Crystal  System  Functional  Nearest-neighbour O_ads–Ru_surf distance [Å]  O–H bond distance in the adsorbate [Å]
adsorbed H$_2$O on Ru(0001) with preadsorbed PF$_3$ at 2.9 per nm²  slab area 1.02 × 10⁻¹⁴ cm² per cell  rev-vdW-DF2  2.27  0.98